First-principles data

TiCo4Pt (space group F-43m) by r2SCAN -> avg. Bader vol. (Ti) 9.6 Å³, avg. Bader vol. (Co) 11.3 Å³, avg. Bader vol. (Pt) 19.4 Å³